| Compound | Symmetry | Method | Remark | Result |
|---|---|---|---|---|
| La-Pd-Bi compound LaPd7Bi2 | I4/mmm, no. 139 | r²SCAN | metallic, and in good metals electrons carry most of the heat | bulk/shear modulus ratio 3.92; v_l 3.70 km s⁻¹; sound velocity v_T (shear mode) 1.61 km s⁻¹; average speed of sound 1.82 km s⁻¹; Debye temperature (Θ_D) 200 K; lower limit of lattice thermal conductivity 0.52 W/(m·K) |
| potassium cerium copper fluoride (KCeCu2F8) | I422, no. 97 | r²SCAN+U | - | minimum copper–fluorine bond distance d_min 1.90 Å; minimum cerium–fluorine bond distance d_min 2.38 Å; minimum potassium–fluorine bond distance d_min 2.64 Å |
| MgSrSi2O6 | C2/c, no. 15 | r²SCAN | - | electron effective mass at 4° from the c axis 0.47 m_0; electron effective mass along the b axis 0.49 m_0; electron mass in a direction 4° away from the perpendicular to the b–c plane 0.51 m_0 |
| C16H16Cl4N2O6U | P-1, no. 2 | r²SCAN+rVV10 | - | E_form -0.58 eV atom⁻¹ |